Q: What does r²SCAN give for O at the metal/ceramic-type coincidence boundary joining Cu(111) to the Si-terminated (111) face of 3C-SiC (one solute atom per 0.72 nm², matched at 13:9 surface cells, rotated by 13.9°, SiC strained by -1.4% and -1.4%) (remark: not checked against measurements; an idealized interface, with no sites tried inside the SiC; the conductor would break within itself first; includes a transfer of charge that parted faces wouldn't have)?
A: The energy to move a solute from an interstitial site in bulk Cu to the SiC fracture surface (negative if bound) is -4.12 eV.

Q: What does ωB97M-V//ωB97X-D3(BJ) give for the gas-phase dissociation SnMe3(OPh) → SnMe3 + OPh (remark: not checked against measurements)?
A: The 0 K bond dissociation energy is 2.95 eV.

Q: What does r²SCAN give for an O atom (bonded to 1 Ga and 3 Zn at 1.84 to 2.16 Å) in amorphous phase of In-Ga-Zn-O with 3:1:2 cation stoichiometry (defect-free, quenched sample 4) (remark: such values missed their lab check; a learned potential made the glass)?
A: The oxygen-17 quadrupolar coupling C_Q is -3.66 MHz and the asymmetry η_Q of the quadrupole coupling tensor is 0.25.

Q: What does HSE give for interstitial W in cubic Y2O3 (Ia-3) (remark: a lower state may be missing; a charge may not be stable; this method missed its lab check on levels)?
A: The zero-phonon line energy E_ZPL for capture of a hole by the defect with charge +2 is 3.28 eV, the Franck-Condon shift d_FC for capture of a hole by a center of charge +2 is 0.90 eV, the mean phonon energy ħω for hole capture at q = +2 is 61 meV, the S (Huang–Rhys, lower bound) for h⁺ capture at q = +2 is 14.9, the classical hole capture barrier from the configuration coordinate diagram (initial charge +2) is 1.57 eV and the luminescence band maximum for radiative capture of a hole by the defect with charge +2 is 2.38 eV.

Task: estimate the HSE06 ΔSCF on r2SCAN+rVV10 geometries result for an N atom (bonded to 2 C and Hf; one of 2 alike) of intact adsorbed Hf(NMe2)4 on hydroxylated monoclinic HfO2(-111), with 2.3 terminal OH and 2.3 bridging OH per nm² (coverage 0.76 per nm²) (remark: its lab check passed, but had no case like this; at best metastable, as a reacted form is lower).
Answer: N 1s binding energy (referenced to the vacuum level of the adsorbate-free surface, calibrated to one measured line) 402.64 eV

Q: What does PBE0-D3(BJ)//ωB97X-D3(BJ) give for dissociative electron attachment to gas-phase CoBr(CO)3 producing CoBr(CO)2⁻ and CO (remark: not checked against measurements; a ground state's spin is unsure)?
A: The reaction threshold energy from thermochemistry at 0 K is -0.79 eV.

Q: What does LDA give for sphalerite-type GaN with 2.08% Mg occupancy of the cation sites and 2.08% O occupancy of the anion sites (stress-free, one quasi-random Ga47MgN47O cell) (remark: not checked against measurements)?
A: The cell length a is 4.460 angstrom.

Q: What does transition-state theory on optB88-vdW//r2SCAN+rVV10 give for the reaction Hf(NMe2)4 → C8H23HfN4* + H* (by C-H scission; Hf(NMe2)4 = tetrakis(dimethylamido)hafnium) at a full inhibitor layer of hexafluoroacetylacetone (enol) (bound by Hhfac → C5HO2F6* + ½ H2; 2.7 per nm²), less one molecule per cell, on clean copper (111) surface (1.48 nm² cell, gas at 10 Pa) (remark: not checked against measurements; a product has no bond to the surface, and might desorb; an unconfirmed saddle; assumes that the H is carried off; the inhibitors move aside, over an unknown barrier; with estimated vibrations)?
A: The log10 of net reaction events per site per second at 150 °C, disregarding competing reactions is 3.6, the log10 of net reaction events per site per second at 250 °C, disregarding competing reactions is 2.0 and the log10 of net reaction events per site per second at 350 °C, disregarding competing reactions is 0.9.

Q: What does r²SCAN give for a Zn atom (bonded to 3 O and 1 H; to 4 O without the defect; 1.84 Å from the defect) at an O vacancy holding one H (charge +1; as H on metal; the missing O was bonded to 2 Ga and 2 Zn; nearest metals Ga at 1.9 Å, Zn at 2.0 Å, Zn at 2.3 Å, Ga at 2.4 Å and Ga at 3.2 Å) in amorphous Ga-Zn oxide (Ga:Zn = 5:1) (remark: not checked against measurements; a learned potential made the glass; without the cell's charged background, about 0.2 eV higher per unit of positive charge; with the core hole its sign may differ)?
A: The Zn 1s binding energy shift without final-state effects, relative to the Zn average in the defect-free film is 0.11 eV and the Zn 1s binding energy shift in the initial-state approximation, relative to the same atom without the defect is 0.41 eV.

Q: What does ωB97X-D3(BJ) give for gaseous NHtBu (name: tert-butylaminyl radical)?
A: The lowest net Hirshfeld charge on any CH3 fragment is 0.01 e, the most positive Hirshfeld charge on a single CH3 group is 0.03 e, the Hirshfeld atomic charge of the C with no bonds to H is 0.02 e, the Hirshfeld charge of the NH group is -0.08 e, the lowest integrated Hirshfeld spin density on a single CH3 group is 0.00 and the maximum Hirshfeld spin population on a single CH3 group is 0.05.

Q: What does RPBE on r2SCAN+rVV10 geometries give for one Y atom on free-standing graphene with a V_1 defect (single C vacancy) (remark: not checked against measurements)?
A: The penetration barrier through the sheet from the landing site is 5.14 eV.

Task: estimate the transition-state theory on optB88-vdW//r2SCAN+rVV10 result for the reaction N-H* + HfI4 → N-HfI3* + HI on amorphous Si3N4 with 4.3 NH2 and 4.3 NH per nm² (1.16 nm² cell, gas at 10 Pa) (remark: not checked against measurements; its edge-sharing tetrahedra may be unusually reactive; one patch of a glass that a learned potential made; other bonds change too; the adsorbed by-product has given its proton to another atom; the slab has a lower form).
Answer: Arrhenius activation energy for desorption of the gaseous product at 250 °C 0.81 eV and log10 of the rate coefficient for desorption of the gaseous product in s⁻¹ at 250 °C 8.1

Q: What does r²SCAN give for an O atom (bonded to 2 In and 1 Zn; 3.57 Å from the defect) at an O vacancy (charge 0; the missing O was bonded to 2 Ga and 3 Zn; nearest metals Zn at 1.7 Å, Ga at 1.7 Å, Ga at 2.3 Å, Zn at 2.4 Å and Zn at 2.5 Å) in amorphous InGaZnO4 of low density (5.53 g/cm³) (remark: not checked against measurements; a learned potential made the glass; with the core hole its sign may differ)?
A: The O 1s binding energy shift without final-state effects, relative to the O average in the defect-free film is -0.27 eV and the O 1s binding energy shift in the initial-state approximation, relative to the same atom without the defect is 0.18 eV.

Task: estimate the RPBE result for C in the Σ = 5 (210) symmetric tilt boundary of fcc Ir, tilt axis [001] (1.21 solute atoms per nm²) (remark: the same calculation in r2SCAN missed its lab check).
Answer: E_seg at the most stable site (reference: most stable site in bulk Ir, negative = bound) -1.52 eV

Task: estimate the GGA-PBEsol result for a single Mo adatom on Ru(0001) with Ge in a quarter of its top layer (remark: the added element's arrangement is assumed).
Answer: minimum adatom–Ru distance at the TS of the lowest-barrier hop 2.21 angstrom, adatom height at the transition state of the easiest hop, relative to the clean surface's outermost atom 1.46 angstrom, Bader partial charge at the lowest-barrier hop's transition state 0.43 e and absolute Hirshfeld spin moment of the adatom at the saddle point of the easiest hop 0.00 Bohr magnetons

Task: estimate the harmonic transition-state theory on rev-vdW-DF2 result for Al–CH3CH(CH2)CH3 bond cleavage in Al(CH3CH(CH2)CH3)2I* giving Al(CH3CH(CH2)CH3)I* + CH3CH(CH2)CH3* on the Al termination of Al3Ti(110) (remark: this method missed its lab check on barriers; no saddle, as the path falls straight to the products).
Answer: log10(k_1/s⁻¹), forward step, T = 200 °C 13.0, log10(k_1/s⁻¹), forward step, T = 300 °C 13.1, log10(k_1/s⁻¹), forward step, T = 400 °C 13.1, log₁₀(k_−1/s⁻¹), reverse step, per site with θ = 1 for each reacting adsorbate, T = 300 °C 9.5 and log10 of the reactive uptake coefficient per gas-surface collision at T = 300 °C 0.0

Task: estimate the rev-vdW-DF2 result for the reaction CH3C(C)CH* → CH3CCH* + C* on Al/Co-terminated CoAl(110) (remark: this method missed its lab check).
Answer: barrier height from the adsorbed reactant to the transition state 0.67 eV

Q: What does optB88-vdW//rev-vdW-DF2 give for SiH2OCH3(ads) → CH3O(ads) + SiH2(ads) on ZrSi2(021) (Si termination, axis order c < a < b) (remark: the same calculation in rev-vdW-DF2 missed its lab check)?
A: The barrier height from the adsorbed reactant to the transition state is 0.81 eV.

Q: What does optB88-vdW//rev-vdW-DF2 give for Ta(CH2)(CH3)2Cl2* dissociation into Ta(CH3)2Cl2* + CH2* on the nitrogen-terminated (10-11) surface of ε-TaN (remark: the same calculation in rev-vdW-DF2 missed its lab check)?
A: The barrier height from the adsorbed reactant to the transition state is 0.54 eV.

Q: What does PBEsol on HSE06 geometries give for the oxygen vacancy (VO) in zirconium(IV) silicate (I4_1/amd) (charge -1, spin 1/2, about Cs symmetry, nucleus: O with 1 Si at 1.61 Å and 2 Zr at 2.20 to 2.21 Å, 2.21 Å from the atom with the most spin, mean of 2 alike) (remark: the sign means little, as η is near 1)?
A: The ¹⁷O quadrupole coupling constant is -2.52 MHz.

Q: What does optB88-vdW//rev-vdW-DF2 give for the reaction CpH* → (Cp)* + H* on Co/Si-terminated CoSi2(110) (remark: the same calculation in rev-vdW-DF2 missed its lab check)?
A: The barrier height from the adsorbed reactant to the transition state is 0.90 eV and the apparent activation barrier, referenced to the gas-phase reactant is -0.61 eV.

Task: estimate the r2SCAN+rVV10 result for the ligand transfer F* + SiHCl(CH3)2 → Cl* + SiHF(CH3)2, which hands Cl to a top Al atom (originally bonded to 5 F) on amorphous AlF3 (1.39 nm² cell) (remark: one site of one small amorphous model).
Answer: change in zero-point energy from the adsorbed state to the transition state -0.02 eV, ZPE correction to the transition-state energy (vs. separated reactants) 0.02 eV, zero-point energy change upon adsorption prior to reaction 0.04 eV and zero-point correction to ΔE_r, non-interacting reactants to non-interacting products -0.01 eV

Q: What does r2SCAN-D4/SMD//B3LYP-D4 with 12 explicit outer waters give for the aqueous half-reaction [Ir(OH)4(H2O)2] + H⁺ + e⁻ ⇌ [Ir(OH)3(H2O)3] (remark: the method's mean absolute error on like measurements is 0.30 V)?
A: The E°_red (vs. SHE) is 0.49 V.

Q: What does r2SCAN+rVV10 give for non-polar orthorhombic (Pbcn) HfO2 with La on 6.25% of the cation sites and F on 3.12% of the anion sites (stress-free, one quasi-random Hf30La2O62F2 cell)?
A: The average Bader charge of La is 2.20 e, the average Bader charge of Hf is 2.74 e, the average Bader charge of O is -1.37 e and the average Bader charge of F is -0.82 e.

Q: What does LDA give for Sr-doped layered hexagonal ZnO (33.3% of cation sites, layers held flat) (stress-free, one quasi-random Zn32Sr16O48 cell) (remark: not checked against measurements)?
A: The E − E_wz is 125.0 meV per formula unit.

Q: What does r²SCAN give for lithium substituting for zinc adjacent to fluorine substituting for oxygen (LiZn–FO) in zinc monoxide (charge 0, atom: Li with 3 O at 1.92 to 1.93 Å and 1 F at 2.12 Å, part of the defect)?
A: The ground-state q_Bader(Li) is 0.86 e.

Task: estimate the ωB97M-V//ωB97X-D3(BJ) result for gaseous Hf(EtCp)⁺ (singlet, cation of: (ethylcyclopentadienyl)hafnium) (remark: a ground state's spin is unsure; spin-contaminated).
Answer: singlet–triplet electronic energy gap (E_T − E_S) 0.13 eV

Task: estimate the r²SCAN result for one C atom captured by the Al monovacancy in gold dialuminide (Fm-3m) (C next to 4 Al and 1 Au, host Au displaced off the lattice sites, including the vacancy's formation, C taken from diamond, removed Al referred to the pure element) (remark: not checked against measurements).
Answer: energy of solution ΔE_sol (ZPE not included) 3.75 eV

Task: estimate the PBE0-D3(BJ)//ωB97X-D3(BJ) result for AlH(CH3)2 + Si2Cl6 → Al(SiCl3)(CH3)2 + SiHCl3 (silylation, gas phase) (remark: not checked against measurements; a far lower saddle may exist).
Answer: enthalpy of the singlet transition state relative to the separated reactants at 298 K 41.6 kJ/mol

Task: estimate the HSE result for oxygen substituting for carbon (OC) in 4H-carborundum (on the hexagonal site of C, net spin 0 μB at charge +2 and 1 μB at charge +1) (remark: such values missed their lab check).
Answer: luminescence band width at 0 K for capture of a hole by the defect with charge +1 0.37 eV

Task: estimate the DD-RSH-CAM result for strontium substituting for tungsten (SrW) in 2H-tungsten(IV) sulfide (P6_3/mmc) (remark: a further charge may be stable).
Answer: most positive thermodynamically stable charge state 0.00 e

Q: What does PBE0-D3(BJ)//ωB97X-D3(BJ) give for the gas-phase dissociative electron attachment e⁻ + ZrCl2(NEtMe) → ZrCl2⁻ + NEtMe (remark: not checked against measurements)?
A: The reaction threshold energy from thermochemistry at 0 K is 2.73 eV.